We ran TPSS on BaAsP$_2$ in #2 (remark: doubtful: it includes the strain energy of another functional's geometry) and found that its formation energy referenced to the C2/m phases of BaP$_3$ and BaAs$_3$ is 14.90 meV per atom.